cubic K3S4Ta in #217 by HSE → calculated band gap 3.46 eV
tetragonal LiLuO2 in #141 by r²SCAN+rVV10 → density 7.62 g/cm³, energy above competing phases 7 meV/atom, cohesive energy 6.20 eV/atom
NaRhS2 in P-3m1 by r²SCAN+rVV10 → net magnetic moment 0.00 μB/atom
MgInI4 in P222 by r²SCAN+rVV10 → calculated band gap 2.47 eV
orthorhombic CrGaO6W in #65 by r²SCAN+U → volume 10.4 Å³/atom
tetragonal GeLi2MgS4 in #82 by r²SCAN → density 2.37 g/cm³, energy above competing phases 7 meV/atom, cohesive energy 3.77 eV/atom
rhombohedral BKO6Si2 in #146 by HSE → calculated band gap 6.50 eV
Ba2Ca2Mn3O9 in Imm2 by r²SCAN → formation energy -2.63 eV/atom
tetragonal GeO6Sn2 in #136 by r²SCAN → volume 11.1 Å³/atom
hexagonal MnNiGe in P63/mmc by r²SCAN → density 7.92 g/cm³, cohesive energy 4.21 eV/atom, states at Fermi level 0.466 per eV per atom
monoclinic Cr2NaO4 in #12 by r²SCAN → volume 10.2 Å³/atom
orthorhombic Fe4Ge2Lu in #58, spin polarisation off by r²SCAN → calculated band gap 0.00 eV